Calculated properties

compound	symmetry	case	functional	volume [Å3/atom]
Sr₃Ni₂O₅	Immm	(100) biaxial strain, ε = -1.2%	PBE	13.7
TaAlCo₄	F4̄3m	-	MACE-MPA-0 (machine-learned potential)	12.1